double perovskite Sr2CoTeO6; r²SCAN+U; phonon mean free path at 50% cumulative lattice thermal conductivity at 300 K (BTE, r2SCAN+U): 12.3 nm; relative weight of four-phonon processes in the scattering of heat-conducting phonons at 300 K (r2SCAN+U Boltzmann transport): 13.9 %; Δκ_lat/κ_lat on full isotopic enrichment of every element (r2SCAN+U, 300 K): 0.24 %
BaSiP2 (space group No. 122); HSE06 hybrid DFT; calculated E_gap: 1.5 eV
Sc2Zn3Ga3 (space group No. 47); r²SCAN with the coupling to phonons; r2SCAN Sommerfeld coefficient: 9.80 mJ/(mol K²)
Ba2SnTe3 (space group No. 15); AMSET without the carriers' screening of phonons (r²SCAN's bands fitted to HSE06's, with spin-orbit coupling); AMSET-calculated electron mobility μe at 600 K: 14 cm²/(V s); maximum n-type power factor at 600 K (AMSET): 11.2 μW/(cm K²); Seebeck coefficient calculated with AMSET at 600 K and an electron concentration of 10¹⁹ cm⁻³: -412 μV K⁻¹; zT_max (n-type, 600 K, assumed κ_lat): 0.49; AMSET-calculated n-type mobility at 600 K along the axis with the second-highest mobility: 3 cm²/(V s); electron POP scattering rate at 600 K (undoped crystal): 325.4 per ps
ZnAl10O16 (space group No. 160); r2SCAN meta-GGA; static εr: 8
Bi3ScMo2O12 (221) (space group No. 15); r2SCAN meta-GGA; E_surf: 0.5 J/m2
E-type gadolinium pyrosilicate (space group No. 62); r2SCAN meta-GGA; heat of formation: -3.4 eV per atom
Fe2Pt3Al (132) (space group No. 65); r2SCAN meta-GGA; E_vac − EF: 4.9 eV
NaCrGe2O6 (space group C2/c); r²SCAN+U (remark: the magnetic order is undecided); largest local moment: 2.43 μ_B; saturation magnetization: 0.31 T; ferromagnetic stabilization energy relative to the lowest competing magnetic order: 0.0 meV per magnetic atom
Zr4Re2N (space group No. 227); r²SCAN, from the Fermi surface; mean intraband plasma frequency: 2.25 eV
perovskite scandium chromite; r²SCAN+U; heat of formation: -3.1 eV per atom
MgZrAg (001) (space group No. 129); r2SCAN meta-GGA; E_surf: 0.8 J/m2
stannite-type Cu2ZnSiTe4, temperature: 300; Boltzmann equation in PET-MAD, on a structure that the potential relaxed and DFT didn't; MLIP-BTE fraction of phonon thermal conductivity arising from intermode tunneling at 300 K: 0.74 %; Γ_4ph/Γ_total of heat-carrying modes (300 K, BTE, ML potential): 15.5 %; κ-weighted median phonon MFP (MLIP, BTE, 300 K): 199.3 nm; κph(300 K) along a from Boltzmann transport with a machine-learned force field: 10.34 W m-1 K-1; b-axis lattice thermal conductivity at 300 K (machine-learned interatomic potential, phonon BTE): 10.34 W m-1 K-1; κL along c at 300 K (MLIP-BTE): 9.91 W m-1 K-1
orthorhombic calcium titanate, carriers: electrons; HSE06 hybrid DFT; smallest HSE06 direct gap between the first and second conduction bands near the band edge (up to 5 eV): 0.02 eV
9R-barium manganite; r²SCAN+U; phonon mean free path at 50% cumulative lattice thermal conductivity at 300 K (BTE, r2SCAN+U): 37.2 nm; relative weight of four-phonon processes in the scattering of heat-conducting phonons at 300 K (r2SCAN+U Boltzmann transport): 6.0 %
CaThNb2O8 (space group No. 5); r²SCAN, at 300 K with vibrations; r2SCAN volume at 300 K including vibrational effects: 13.23 Å³/atom
YMoN3 (space group No. 33); HSE06 hybrid DFT; calculated Eg (direct): 2.20 eV
MnNi2 (space group No. 71); r2SCAN meta-GGA (remark: the magnetic order is undecided); largest local moment: 3.50 μ_B; saturation magnetization: 0.00 T; abs(P(EF)): 0.00 %
NdZn3P3 (space group No. 194); HSE06 hybrid DFT (remark: 4f levels left out); calculated E_gap: 0.6 eV
Zr6Co23 (space group No. 225); r2SCAN meta-GGA; calculated density: 8.35 g/cc; energy above the lowest-energy combination of other phases: -40 meV/atom; atomization energy per atom: 5.12 eV per atom; D(EF): 0.68 per eV per atom
Rb2ZrTe3 (space group P21/c); Boltzmann equation in r²SCAN+rVV10; proportion of κL due to wave-like phonon tunnelling at 300 K (Boltzmann equation, r2SCAN): 34.96 %; ratio of κL in the most conductive direction to that in the least conductive at 300 K (Boltzmann transport, r²SCAN): 2.52; minimum over directions of the lattice thermal conductivity κl at 300 K from r2SCAN Boltzmann transport: 0.24 W m-1 K-1; mean phonon Γ/ω at 300 K (r2SCAN BTE): 6.27 %; κl,avg (300 K, phonon BTE, r2SCAN): 0.38 W m-1 K-1; orientationally averaged lattice contribution to the thermal conductivity for a crystallite size of 20 nm at 300 K (vdW-corrected r2SCAN): 0.322 W m-1 K-1
dimorphite (tetraarsenic trisulfide); r²SCAN+rVV10; calculated density: 3.60 g/cc; energy above the lowest-energy combination of other phases: 14 meV/atom; atomization energy per atom: 3.19 eV per atom; vs measured: density = 3.6 g/cm³ (dimorphite (II), synthetic)
Na2Pb(BO3)2 (space group No. 148); r2SCAN meta-GGA; heat of formation: -2.0 eV per atom
LaAuAl3 (space group No. 107); r2SCAN meta-GGA; shear modulus G: 54 GPa; Young's modulus of elasticity: 135 GPa
MnPdO4 (space group No. 65); r2SCAN meta-GGA; mean atomic volume: 10 Å³/atom
In2Sn5Bi2 (space group No. 12); r²SCAN+rVV10; net spin moment: 0.0 μB/atom
MgPd6Cu2 (space group No. 136); r2SCAN meta-GGA; transport spin polarisation Pt (negative for minority spin): 0.00 %; minimum plasma energy ħω_p over all directions: 4.44 eV; largest plasma energy ħω_p along any direction: 4.57 eV; ρ0λ: 12.0 10⁻¹⁶ Ω m²; resistivity–mean free path product along the most favorable axis: 10.5 10⁻¹⁶ Ω m²; resistivity times electron mean free path along the axis where the product is largest: 12.9 10⁻¹⁶ Ω m²
Nb3B3C (space group Cmcm); r2SCAN meta-GGA; intrinsic (phonon-limited) resistivity along the easy transport direction at 300 K: 23.66 μΩ cm
Tb4FeGa12 (space group Im-3m); r²SCAN, for the best-conducting or the mean polarisation; lowest plasmon excitation energy (polarization-averaged or polarized along the best-conducting direction): 14.47 eV
TbAgSn (space group No. 186); r2SCAN meta-GGA; calculated density: 8.96 g/cc; energy above the lowest-energy combination of other phases: -85 meV/atom; D(EF): 0.12 per eV per atom
AlSiCN (space group No. 29), temperature: 300; r2SCAN meta-GGA; highest principal lattice thermal conductivity (LTC) at 300 K from an r2SCAN phonon BTE calculation: 250.04 W m-1 K-1; directionally averaged lattice thermal conductivity κl at 300 K for a monoisotopic composition (Peierls–Boltzmann equation, r2SCAN): 244.88 W m-1 K-1; four-phonon (4ph) share of scattering among the phonons responsible for heat transport at 300 K from the Peierls–Boltzmann equation in r2SCAN: 1.4 %; phonon mean free path at 50% cumulative lattice thermal conductivity at 300 K (BTE, r2SCAN): 469.6 nm; r2SCAN phonon thermal conductivity in the a direction at 300 K from Boltzmann transport theory: 250.04 W m-1 K-1; r2SCAN lattice thermal conductivity κL in the b direction at 300 K from the phonon Boltzmann equation: 234.12 W m-1 K-1
CeOs2RhB2 (space group No. 65); r2SCAN meta-GGA; heat of formation: -0.5 eV per atom